MoSi8V2W [P2/m], hafnium atom occupying a vanadium lattice site (site 2 of 2), 1/4 substitution / GGA-PBEsol / density of states within about 0.4 eV of the Fermi level 0.304 states/eV per atom
Al2MgPt5 [I4/mmm] / MACE-MPA-0 (machine-learned potential) / formation energy -0.9 eV per atom
CdCs2F6Ni [Fm-3m], zinc atom occupying a cadmium lattice site, 1/4 substitution / PBEsol+DMFT (remark: not the ground state) / largest lasting moment of a d shell in the paramagnet 1.936 μB / largest instantaneous moment of a d shell 1.952 μB
Cs2I6Ta [Fm-3m], selenium atom occupying an iodine lattice site, 1/24 substitution / r2SCAN meta-GGA / lattice constant a 11.64 Å / mean distance from the doped site to its nearest neighbour 2.317 Å / change in volume per atom -0.452 %
PdRh8 [I4/mmm] / r2SCAN meta-GGA / calculated band gap 0.0 eV
CoFeGa [I4mm] / MACE-MPA-0 (machine-learned potential) / elastic constant C44 110.5 GPa / Poisson's ratio (Hill average) 0.345 / longitudinal speed of sound in a polycrystal 5.224 km/s / transverse speed of sound in a polycrystal 2.539 km/s / elastic Debye temperature 369.0 K
Co6Fe5Ge [Immm] / r2SCAN meta-GGA / density of states within about 0.4 eV of the Fermi level 0.359 states/eV per atom / spin polarisation near the Fermi level -23.73 % / largest spin moment on one atom 3.152 μB
NiSe2 [P-3m1], sheet, 5 layers / DFT-LDA / cleavage energy 0.7 J/m²
SiW (001) surface [P4/nmm], film 11.2 angstroms in thickness / HSE06 hybrid DFT / density of states within about 0.2 eV of the Fermi level 0.707 states/eV per atom
In3PtTi12 [P4/mmm] / r²SCAN+SOC / density of states within about 0.4 eV of the Fermi level 1.281 states/eV per atom
NaLuPo2 [R-3m] / PBEsol+D3 / mean electron effective mass 0.41 electron masses
MoSiTi [Pnma], rhenium atom occupying a molybdenum lattice site, 1/8 substitution / GGA-PBEsol / substitution energy 0.1 eV
Ni2Pt (010) surface [C2/m], film 7.3 angstroms in thickness / HSE06 hybrid DFT (remark: doubtful: the run may have ended in a false, metastable or unconverged electronic or spin state) / net magnetic moment 0.8 μB per atom
La2PSr [Cm], neutral strontium vacancy, 36-atom cell, μi = μi(pure element) / SCAN+rVV10 (remark: doubtful: it includes the strain energy of another functional's geometry) / formation energy 1.2 eV
Al2GaHf3NiPd2 [Amm2] / GGA-PBEsol / lowest optical phonon at the zone centre (negative if imaginary) 98.21 cm⁻¹
B2RuTi2 [P4/mbm] / HSE06 hybrid DFT (remark: doubtful: it includes the strain energy of another functional's geometry) / formation energy -1.1 eV per atom
Ru2RhAl3 [P-3m1], (10-10) surface, 10.9 Å film / r2SCAN meta-GGA / work function 4.5 eV
ZnCrPO5 [P-1], Cu substituting for Zn, 1 in 4 / r2SCAN meta-GGA / net spin moment of the cell 1 μB / largest spin moment on one atom 2.471 μB
AlInLa [Pnma] / HSE06 hybrid DFT / density of states within about 0.4 eV of the Fermi level 0.557 states/eV per atom
BaP3Zn3 [Pm-3n], neutral phosphorus-on-zinc antisite defect, calculated in a cell of 28 atoms / r2SCAN meta-GGA / mean outward shift of the defect site's first shell of neighbours -0.197 Å / largest shift of a host atom 0.243 Å
IrMgSc2 (110) surface [P4/mmm], film 13.2 angstroms in thickness / HSE03 / density of states within about 0.2 eV of the Fermi level 0.525 states/eV per atom
CaGaPt2Sn [P4/nmm] / GGA-PBEsol / volume 20 Å³ per atom
AgRh4Sn3Sr2 [P-4m2], neutral argon interstitial defect, 30-atom cell, μi = μi(pure element) / HSE06 hybrid DFT (remark: doubtful: it includes the strain energy of another functional's geometry) / formation energy 4.9 eV
ordered PtGe0.5Si0.5 [Pmc21] / GGA-PBEsol / formation energy -0.6 eV per atom
GeNi3, (100) film, approx. thickness 9 Å, Pd instead of the outermost Ni / GGA-PBEsol / density of states within about 0.2 eV of the Fermi level 0.612 states/eV per atom
Ir3Sc4 (0001) surface [R-3m], film 21.9 angstroms in thickness / HSE06 hybrid DFT / calculated band gap 0.0 eV
LuPdAs [P31m], Ni substituting for Pd, 1 in 9 / MACE-MPA-0 (machine-learned potential) / substitution energy 0.6 eV
PdSn3Sr [I4mm], neutral tin-on-palladium antisite defect, calculated in a cell of 25 atoms / r2SCAN meta-GGA / mean outward shift of the defect site's first shell of neighbours 0.210 Å / largest shift of a host atom 0.215 Å
Ge3In8O4Si [C2] / r2SCAN meta-GGA / energy of mixing from In2GeO and In2SiO in the I-42d structure 0.418 meV/atom
Hf5ZrCo4 [P4/mmm], (110) surface, 8.9 Å film / r2SCAN meta-GGA / net magnetic moment 0.2 μB per atom
I5In4Rb (110) surface [I4/m], film 7.7 angstroms in thickness / DFT-LDA / electron affinity 3.1 eV
NaO9Sr2Ta3 [P-3m1], neutral oxygen vacancy (5-fold site), 30-atom cell, μi = μi(pure element) / SevenNet-0 (machine-learned potential) / formation energy 6.2 eV